crystal, space group, case, method, remark, result
FePdS2, #187, -2% uniaxial strain along [0001], DFT (r2SCAN), doubtful, orbital magnetic moment μL of the most magnetic species 0.033 Bohr magnetons; E_strained − E_unstrained 7.446 meV/atom; uniaxial tensile stress (negative in compression) -7.710 GPa
CoNiCu, P3m1, at 8 GPa, DFT-LDA, -, orbital magnetic moment μL of the most magnetic species 0.065 Bohr magnetons
TiMnFePt, #216, "+2.25% biaxial strain in the (001) plane, other dimensions held", DFT (PBEsol), -, orbital magnetic moment μL of the most magnetic species 0.026 Bohr magnetons; E_strained − E_unstrained 16.00 meV/atom; mean biaxial stress (tension positive) 8.318 GPa
CoPd2Zn, #99, +1.5% biaxial strain in the (001) plane, DFT-LDA, -, orbital magnetic moment μL of the most magnetic species 0.090 Bohr magnetons; E_strained − E_unstrained 1.951 meV/atom; mean biaxial stress (tension positive) 1.543 GPa
Co2PtNi, Pmmm, -, DFT (PBEsol), -, orbital magnetic moment μL of the most magnetic species 0.068 Bohr magnetons; Poisson's ratio (Hill) 0.288; vL (polycrystal) 5.533 km s⁻¹; isotropic aggregate VS 3.018 km s⁻¹; elastic Debye temperature θD 441.2 K
FeIr6Cu, #123, on the lattice of FePt6Cu, DFT (r2SCAN), doubtful, orbital magnetic moment μL of the most magnetic species 0.109 Bohr magnetons
Co2Al3, #139, -, DFT (PBEsol), -, orbital magnetic moment μL of the most magnetic species 0.024 Bohr magnetons; Poisson's ratio (Hill) 0.269; vL (polycrystal) 7.129 km s⁻¹; isotropic aggregate VS 4.010 km s⁻¹; elastic Debye temperature θD 578.5 K
LaCo, #194, +1% biaxial strain in the (0001) plane, DFT (PBEsol), -, orbital magnetic moment μL of the most magnetic species 0.028 Bohr magnetons; E_strained − E_unstrained 1.507 meV/atom; mean biaxial stress (tension positive) 1.287 GPa
NiRhPdGa, #216, +1% biaxial strain in the (001) plane, DFT (PBEsol), -, orbital magnetic moment μL of the most magnetic species 0.075 Bohr magnetons; E_strained − E_unstrained 0.765 meV/atom; mean biaxial stress (tension positive) 1.012 GPa
Y2Co5P2, P4/mmm, -, DFT (r2SCAN), doubtful, orbital magnetic moment μL of the most magnetic species 0.018 Bohr magnetons
Hf2FeAl, #123, -, DFT (PBEsol), -, orbital magnetic moment μL of the most magnetic species 0.042 Bohr magnetons; Poisson's ratio (Hill) 0.359; vL (polycrystal) 4.188 km s⁻¹; isotropic aggregate VS 1.964 km s⁻¹; elastic Debye temperature θD 257.3 K
CrAu3, I4/mmm, -, DFT-LDA, -, orbital magnetic moment μL of the most magnetic species -0.040 Bohr magnetons; Poisson's ratio (Hill) 0.367; vL (polycrystal) 3.860 km s⁻¹; isotropic aggregate VS 1.770 km s⁻¹; elastic Debye temperature θD 236.5 K
RhPtNiGa, #216, +1.5% biaxial strain in the (110) plane, DFT (PBEsol), -, orbital magnetic moment μL of the most magnetic species 0.045 Bohr magnetons; E_strained − E_unstrained 6.036 meV/atom; mean biaxial stress (tension positive) 4.857 GPa
Mn3FePd4, #123, -, rVV10, not the ground state, orbital magnetic moment μL of the most magnetic species 0.012 Bohr magnetons; Poisson's ratio (Hill) 0.330; vL (polycrystal) 4.852 km s⁻¹; isotropic aggregate VS 2.445 km s⁻¹; elastic Debye temperature θD 330.8 K
FeCo2Ni, #119, +0.8% biaxial strain in the (001) plane, DFT-LDA, -, orbital magnetic moment μL of the most magnetic species 0.054 Bohr magnetons; E_strained − E_unstrained 0.961 meV/atom; mean biaxial stress (tension positive) 2.093 GPa
CoV, Pm-3m, "+1% uniaxial strain along [110], other dimensions held", DFT-LDA, -, orbital magnetic moment μL of the most magnetic species 0.039 Bohr magnetons; E_strained − E_unstrained 0.881 meV/atom; uniaxial tensile stress (negative in compression) 3.225 GPa
full-Heusler MnCo2Sn, -, -, DFT (PBEsol), -, orbital magnetic moment μL of the most magnetic species 0.019 Bohr magnetons
Mn3Ge, Pm-3m, -3% uniaxial strain along [001], DFT (PBEsol), -, orbital magnetic moment μL of the most magnetic species 0.016 Bohr magnetons; E_strained − E_unstrained 1.629 meV/atom; uniaxial tensile stress (negative in compression) -1.400 GPa
Ni (nickel), #225, +1.5% biaxial strain in the (110) plane, DFT-LDA, -, orbital magnetic moment μL of the most magnetic species 0.047 Bohr magnetons; E_strained − E_unstrained 6.330 meV/atom; mean biaxial stress (tension positive) 6.893 GPa
VCd3, #221, -, DFT (PBEsol), "not the ground state; doubtful: the run may have ended in a false, metastable or unconverged electronic or spin state", orbital magnetic moment μL of the most magnetic species -0.075 Bohr magnetons
Rh3Co, #221, +1.5% uniaxial strain along [110], DFT (PBEsol), -, orbital magnetic moment μL of the most magnetic species 0.087 Bohr magnetons; E_strained − E_unstrained 3.100 meV/atom; uniaxial tensile stress (negative in compression) 5.376 GPa
Rh2CoAs, #139, -, DFT (PBEsol), -, orbital magnetic moment μL of the most magnetic species 0.124 Bohr magnetons
CoNi2Al, #123, -, DFT-LDA, -, orbital magnetic moment μL of the most magnetic species 0.061 Bohr magnetons
Fe2Co2Si, #166, -, DFT-LDA, -, orbital magnetic moment μL of the most magnetic species 0.043 Bohr magnetons; Poisson's ratio (Hill) 0.305; vL (polycrystal) 6.884 km s⁻¹; isotropic aggregate VS 3.645 km s⁻¹; elastic Debye temperature θD 557.9 K
FeCo2Pd, P4/mmm, -, DFT (PBEsol), -, orbital magnetic moment μL of the most magnetic species 0.049 Bohr magnetons
CoCu3, #65, -, DFT (PBEsol), -, orbital magnetic moment μL of the most magnetic species 0.088 Bohr magnetons; Poisson's ratio (Hill) 0.325; vL (polycrystal) 5.429 km s⁻¹; isotropic aggregate VS 2.766 km s⁻¹; elastic Debye temperature θD 414.0 K
Mn2CoGe, #123, -, optPBE-vdW, -, orbital magnetic moment μL of the most magnetic species 0.021 Bohr magnetons
full-Heusler ZrCo2Ga, #225, -2% biaxial strain in the (001) plane, DFT (PBEsol), -, orbital magnetic moment μL of the most magnetic species 0.010 Bohr magnetons; E_strained − E_unstrained 8.716 meV/atom; mean biaxial stress (tension positive) -4.468 GPa
MnNi2Ga, #123, -, DFT (PBEsol), -, orbital magnetic moment μL of the most magnetic species 0.021 Bohr magnetons
Mn2Ga2Si, #164, -, DFT (PBEsol), -, orbital magnetic moment μL of the most magnetic species 0.025 Bohr magnetons; Poisson's ratio (Hill) 0.296; vL (polycrystal) 5.731 km s⁻¹; isotropic aggregate VS 3.084 km s⁻¹; elastic Debye temperature θD 427.5 K
Mn2FeAs, #216, -, DFT-LDA, -, orbital magnetic moment μL of the most magnetic species 0.017 Bohr magnetons
Heusler MnFe2Si, -, +1% biaxial strain in the (001) plane, DFT-LDA, -, orbital magnetic moment μL of the most magnetic species 0.019 Bohr magnetons; E_strained − E_unstrained 0.343 meV/atom; mean biaxial stress (tension positive) 1.384 GPa